{"compound": "tetragonal CuPd9Y2", "space_group": "No. 123", "method": "DFT-r2SCAN", "4d-projected electron count per Y site in the occupied bands": 2.0, "normalized first moment of the occupied Y 4d projected density of states about E_F [eV]": -2.89, "4d-projected electron count per Pd site in the occupied bands": 9.3, "normalized first moment of the occupied Pd 4d projected density of states about E_F [eV]": -2.59, "3d-projected electron count per Cu site in the occupied bands": 9.8, "normalized first moment of the occupied Cu 3d projected density of states about E_F [eV]": -2.03}
{"compound": "monoclinic SnSc2Tl2S6", "space_group": "No. 12", "method": "r²SCAN+rVV10", "energy separation between the two highest valence bands [eV]": 0.61}
{"compound": "tetragonal Rh2MgY", "space_group": "No. 123", "method": "DFT-r2SCAN", "4d-projected electron count per Y site in the occupied bands": 2.2, "normalized first moment of the occupied Y 4d projected density of states about E_F [eV]": -2.56, "4d-projected electron count per Rh site in the occupied bands": 8.6, "normalized first moment of the occupied Rh 4d projected density of states about E_F [eV]": -2.02}
{"compound": "rhombohedral VNa3K3Cl8", "space_group": "No. 166", "method": "r²SCAN+U+rVV10", "V/N [Å³ per atom]": 26.4}
{"compound": "Pt2Mo-type VNi2", "space_group": "Immm", "method": "DFT-r2SCAN", "average Bader volume of V [Å³]": 9.5, "average Bader volume of Ni [Å³]": 11.9}
{"compound": "rhombohedral InPd6Ba2Si", "space_group": "No. 166", "method": "DFT-r2SCAN", "average Bader volume of Ba [Å³]": 27.7, "average Bader volume of Pd [Å³]": 22.7, "average Bader volume of In [Å³]": 21.5, "average Bader volume of Si [Å³]": 12.8}
{"compound": "V3S4", "space_group": "C2/m", "method": "DFT-r2SCAN", "V 3d partial density of states at the Fermi level per eV per V atom": 0.13, "S 3p partial density of states at the Fermi level per eV per S atom": 0.024}
{"compound": "monoclinic Bi2Y2O7", "space_group": "No. 8", "method": "r²SCAN shifted to the HSE06 gap", "direct-transition absorption onset at α = 1 × 10⁴ cm⁻¹ [eV]": 2.95, "calculated onset energy in excess of the band gap E_g [eV]": 0.19, "direct-transition absorption onset at α = 10 × 10⁴ cm⁻¹ [eV]": 3.01, "direct optical absorption coefficient α at λ = 589 nm [per μm]": 0.00, "photovoltaic efficiency limit of a 0.5 μm film from direct optical transitions [%]": 4.8}
{"compound": "orthorhombic RuMg2Sc3", "space_group": "No. 65", "method": "DFT-r2SCAN", "compression modulus [GPa]": 67}
{"compound": "monoclinic Li2SO4", "method": "DFT-r2SCAN", "3p-projected electron count per S site in the occupied bands": 1.2, "sulfur 3p band centre (filled states only, valence band top at zero) [eV]": -5.89, "2p-projected electron count per O site in the occupied bands": 5.0, "oxygen 2p band centre (filled states only, valence band top at zero) [eV]": -2.54}
{"compound": "rhombohedral PbCaNa2F6", "space_group": "No. 146", "method": "r²SCAN shifted to the HSE06 gap", "zero-frequency electronic refractive index": 1.53, "electronic contribution to the dielectric constant": 2.35, "RI at 589 nm": 1.55, "long-wavelength Δn": 0.004, "589 nm birefringence": 0.004, "Abbe value": 45}
{"compound": "trigonal ZrK2As2S6", "space_group": "No. 147", "method": "r²SCAN+rVV10", "electron effective mass m_n* (density of states) [m_e]": 6.9, "CB effective density of states at 300 K [per cm³]": 4.5e+20, "ΔE to next CB [eV]": 0.48, "valence-band hole effective mass [m_e]": 1.6, "hole DOS effective mass [m_e]": 5.7, "valence band effective density of states N_v at 300 K [per cm³]": 3.5e+20}
{"compound": "Na3Tm2ScO6", "space_group": "C2/m", "method": "DFT-r2SCAN", "m_e*[010] [m_e]": 0.91, "effective electron mass at 6° to the a* axis [m_e]": 1.1, "effective mass of electrons at an angle of 6° to the crystallographic c axis [m_e]": 1.5}
{"compound": "tetragonal CuPd4La2P3", "space_group": "No. 115", "method": "DFT-r2SCAN", "absorptive part ε_2 of the interband dielectric function averaged from 800 to 2500 nm": 26}
{"compound": "hexagonal AlCu", "space_group": "No. 187", "method": "DFT-r2SCAN", "Im ε_inter at ħω = 0.5 eV": 12, "Im ε_inter at ħω = 0.75 eV": 35, "Im ε_inter at ħω = 1 eV": 55, "Im ε_inter at ħω = 1.25 eV": 52, "Im ε_inter at ħω = 1.5 eV": 44, "Im ε_inter at ħω = 2 eV": 35}
{"compound": "orthorhombic Fe5La2B4", "space_group": "No. 69", "method": "DFT-r2SCAN", "average Bader volume of La [Å³]": 19.3, "average Bader volume of Fe [Å³]": 11.9, "average Bader volume of B [Å³]": 10.8}